Calculations on Tl3SbSe3 [R3m, no. 160] with HSE06 hybrid DFT yield a calculated direct gap E_g,dir of 1.371 eV.